First-principles data

compound & symmetry & theory & computed band gap [eV] \\
\hline
FOTl$_3$ & P2$_1$/m & r2SCAN+rVV10 & 0.8 \\